{"compound": "(110)-oriented tetragonal NiRu surface", "space_group": "P4/mmm", "system": "10.9 Å thick layer", "method": "DFT (PBEsol)", "surface energy [J/m2]": 2.95}
{"compound": "BiP2V3C6", "system": "2D form", "method": "DFT (PBEsol)", "remark": "doubtful: the cell and its end members may not have kept one structure", "energy of mixing from BiVC2 and PVC2 as such sheets [meV/atom]": -80.35}